DFT results

aqueous conversion of [MoO2(H2PO4)2(OH)(H2O)]⁻ (distorted octahedral, singlet, ligand bound by 2 phosphoryl O, protonated at phosphoryl O ×4) to [MoO2(HPO4)(H3PO4)(OH)]⁻ (octahedral, singlet, ligand bound by 3 phosphoryl O, protonated at phosphoryl O ×4), balanced by liquid water; ligand, in any protonation state: phosphate by ωB97M-V/SMD//B3LYP-D4 with no outer waters (remark: not checked against measurements) -> ΔG°(25 °C) -1.0 kJ mol⁻¹
the aqueous conversion of [ScCl(H2O)7]²⁺ (square antiprismatic, singlet) to [ScCl(H2O)6]²⁺ (pentagonal bipyramidal, singlet), balanced by liquid water by PBE0-D3(BJ)/SMD//B3LYP-D4 with no outer waters (remark: not checked against measurements) -> ΔG°(25 °C) -13.1 kJ mol⁻¹
aqueous conversion of [Fe(C6H4NO2)(H2O)4]²⁺ (octahedral, sextet, ligand bound by 1 carboxyl O and 1 ring N) to [Fe(C6H5NO2)(OH)(H2O)3]²⁺ (octahedral, sextet, ligand bound by 2 carboxyl O, protonated at ring N), balanced by liquid water; ligand, in any protonation state: picolinate by r²SCAN-D4/SMD//B3LYP-D4 with no outer waters (remark: not checked against measurements) -> ΔG°(25 °C) 13.4 kJ mol⁻¹
aqueous conversion of [Ni(C6H5O7)(OH)(H2O)2]²⁻ (octahedral, triplet, ligand bound by 1 alcohol OH and 2 carboxyl O, protonated at coordinated alcohol O) to [Ni(C6H5O7)(OH)(H2O)3]²⁻ (octahedral, triplet, ligand bound by 1 alcohol OH and 1 carboxyl O, protonated at coordinated alcohol O), balanced by liquid water; ligand, in any protonation state: citrate by LC-ωPBE-D3(BJ)/SMD//B3LYP-D4 with no outer waters (remark: not checked against measurements) -> ΔG°(25 °C) 37.8 kJ mol⁻¹
aqueous-phase transformation of the distorted octahedral complex [NbOF(OH)2(H2O)2] into the trigonal bipyramidal complex [NbOF(OH)2(H2O)] (both singlets), balanced by liquid water by LC-ωPBE-D3(BJ)/SMD//B3LYP-D4 with no outer waters (remark: not checked against measurements) -> ΔG°(25 °C) 11.8 kJ mol⁻¹
aqueous conversion of [Cu(C2H3O2)2(H2O)3] (square pyramidal, doublet, ligand bound by 2 carboxyl O) to [Cu(C2H3O2)2(H2O)2] (square pyramidal, doublet, ligand bound by 3 carboxyl O), balanced by liquid water; ligand, in any protonation state: acetate by r²SCAN-D4/SMD//B3LYP-D4 with no outer waters (remark: not checked against measurements) -> ΔG°(25 °C) -1.5 kJ mol⁻¹
aqueous conversion of [RuF(H2O)5]³⁺ (octahedral, triplet) to [RuF(H2O)5]³⁺ (octahedral, singlet) by r²SCAN-D4/SMD//B3LYP-D4 with no outer waters (remark: not checked against measurements) -> ΔG°(25 °C) 80.8 kJ mol⁻¹
aqueous conversion of [Fe(C2H5O7P2)(OH)(H2O)3]⁻ (octahedral, sextet, ligand bound by 2 phosphoryl O, protonated at alcohol O and phosphoryl O) to [Fe(C2H6O7P2)(OH)2(H2O)2]⁻ (octahedral, sextet, ligand bound by 2 phosphoryl O, protonated at alcohol O and phosphoryl O ×2), balanced by liquid water; ligand, in any protonation state: 1-hydroxyethane-1,1-diphosphonate by PBE0-D3(BJ)/SMD//B3LYP-D4 with no outer waters (remark: not checked against measurements) -> ΔG°(25 °C) 22.6 kJ mol⁻¹
aqueous conversion of [ZnBr(H2O)5]⁺ (octahedral, singlet) to [ZnBr(H2O)3]⁺ (tetrahedral, singlet), balanced by liquid water by PBE0-D3(BJ)/SMD//B3LYP-D4 with no outer waters (remark: not checked against measurements) -> ΔG°(25 °C) -5.3 kJ mol⁻¹
aqueous conversion of [Zn(NO3)2(H2O)4] (octahedral, singlet, ligand bound by 2 O) to [Zn(NO3)2(H2O)2] (octahedral, singlet, ligand bound by 4 O), balanced by liquid water; ligand, in any protonation state: nitrate by PBE0-D3(BJ)/SMD//B3LYP-D4 with no outer waters (remark: not checked against measurements) -> ΔG°(25 °C) -1.3 kJ mol⁻¹
aqueous conversion of [MoO3(C2H3O2)]⁻ (tetrahedral, singlet, ligand bound by 1 carboxyl O) to [MoO3(C2H3O2)(H2O)]⁻ (octahedral, singlet, ligand bound by 2 carboxyl O), balanced by liquid water; ligand, in any protonation state: acetate by ωB97M-V/SMD//B3LYP-D4 with no outer waters (remark: not checked against measurements) -> ΔG°(25 °C) 9.0 kJ mol⁻¹
aqueous conversion of [BiCl(OH)(H2O)4]⁺ (pentagonal pyramidal, singlet) to [BiCl(OH)(H2O)3]⁺ (square pyramidal, singlet), balanced by liquid water by LC-ωPBE-D3(BJ)/SMD//B3LYP-D4 with no outer waters (remark: not checked against measurements) -> ΔG°(25 °C) -12.1 kJ mol⁻¹
the aqueous conversion of [Al(C2H3O2)2(H2O)4]⁺ (octahedral, singlet, ligand bound by 2 carboxyl O) to [Al(C2H3O2)2(H2O)3]⁺ (octahedral, singlet, ligand bound by 3 carboxyl O), balanced by liquid water; ligand, in any protonation state: acetate by r²SCAN-D4/SMD//B3LYP-D4 with no outer waters (remark: not checked against measurements) -> ΔG°(25 °C) 12.2 kJ mol⁻¹
the aqueous conversion of [Cu(CH4N2O)(H2O)5]²⁺ (octahedral, doublet, ligand bound by 1 carbonyl O) to [Cu(CH4N2O)(H2O)4]²⁺ (square pyramidal, doublet, ligand bound by 1 carbonyl O), balanced by liquid water; ligand, in any protonation state: urea by LC-ωPBE-D3(BJ)/SMD//B3LYP-D4 with no outer waters (remark: not checked against measurements) -> ΔG°(25 °C) 1.5 kJ mol⁻¹
aqueous conversion of [Sn(C3H2O4)(OH)2(H2O)2] (octahedral, singlet, ligand bound by 2 carboxyl O) to [Sn(C3H3O4)(OH)3(H2O)2] (octahedral, singlet, ligand bound by 1 carboxyl O, protonated at carboxyl O), balanced by liquid water; ligand, in any protonation state: malonate by r²SCAN-D4/SMD//B3LYP-D4 with no outer waters (remark: not checked against measurements) -> ΔG°(25 °C) 10.2 kJ mol⁻¹
aqueous conversion of [BiCl4(H2O)2]⁻ (octahedral, singlet) to [BiCl4(H2O)]⁻ (square pyramidal, singlet), balanced by liquid water by LC-ωPBE-D3(BJ)/SMD//B3LYP-D4 with no outer waters (remark: not checked against measurements) -> ΔG°(25 °C) -10.1 kJ mol⁻¹
aqueous conversion of [VOF2(H2O)3] (distorted octahedral, doublet) to [VOF2(H2O)2] (trigonal bipyramidal, doublet), balanced by liquid water by LC-ωPBE-D3(BJ)/SMD//B3LYP-D4 with no outer waters (remark: not checked against measurements) -> ΔG°(25 °C) -12.7 kJ mol⁻¹
aqueous conversion of [Fe(NH3)(OH)(H2O)3]⁺ (trigonal bipyramidal, quintet) to [Fe(NH3)(OH)(H2O)2]⁺ (tetrahedral, quintet), balanced by liquid water by PBE0-D3(BJ)/SMD//B3LYP-D4 with no outer waters (remark: not checked against measurements) -> ΔG°(25 °C) 6.3 kJ mol⁻¹
aqueous conversion of [Ag(NH3)(H2O)]⁺ (linear, singlet) to [Ag(NH3)(H2O)2]⁺ (T-shaped, singlet), balanced by liquid water by ωB97M-V/SMD//B3LYP-D4 with 12 explicit outer waters and a learned potential's vibrations (remark: not checked against measurements; unsure by about 10 kJ/mol) -> ΔG°(25 °C) 5.0 kJ mol⁻¹
the aqueous conversion of [CeCl(H2O)7]²⁺ (dodecahedral, doublet) to [CeCl(H2O)8]²⁺ (capped square antiprismatic, doublet), balanced by liquid water by r²SCAN-D4/SMD//B3LYP-D4 with no outer waters (remark: not checked against measurements; Ce's f orbital was held fixed, which can move it by several kJ/mol) -> ΔG°(25 °C) -2.6 kJ mol⁻¹
aqueous conversion of [Al(C6H4NO2)(H2O)4]²⁺ (octahedral, singlet, ligand bound by 1 carboxyl O and 1 ring N) to [Al(C6H5NO2)(OH)(H2O)4]²⁺ (octahedral, singlet, ligand bound by 1 carboxyl O, protonated at ring N), balanced by liquid water; ligand, in any protonation state: picolinate by PBE0-D3(BJ)/SMD//B3LYP-D4 with no outer waters (remark: not checked against measurements) -> ΔG°(25 °C) 21.8 kJ mol⁻¹
aqueous conversion of [Sn(C3H4N2)(OH)(H2O)]⁺ (distorted trigonal pyramidal, singlet, ligand bound by 1 ring N, protonated at ring N) to [Sn(C3H4N2)(OH)(H2O)2]⁺ (seesaw, singlet, ligand bound by 1 ring N, protonated at ring N), balanced by liquid water; ligand, in any protonation state: imidazole by r²SCAN-D4/SMD//B3LYP-D4 with no outer waters (remark: not checked against measurements) -> ΔG°(25 °C) -0.1 kJ mol⁻¹
the aqueous conversion of [Pb(H2O)6]²⁺ (distorted pentagonal pyramidal, singlet) to [Pb(H2O)3]²⁺ (trigonal pyramidal, singlet), balanced by liquid water by LC-ωPBE-D3(BJ)/SMD//B3LYP-D4 with no outer waters (remark: not checked against measurements) -> ΔG°(25 °C) -9.8 kJ mol⁻¹
aqueous conversion of [In(C2H4NO2)(H2O)4]²⁺ (octahedral, singlet, ligand bound by 1 amine N and 1 carboxyl O) to [In(C2H4NO2)(H2O)5]²⁺ (capped trigonal prismatic, singlet, ligand bound by 1 amine N and 1 carboxyl O), balanced by liquid water; ligand, in any protonation state: glycinate by ωB97M-V/SMD//B3LYP-D4 with no outer waters (remark: not checked against measurements) -> ΔG°(25 °C) 15.8 kJ mol⁻¹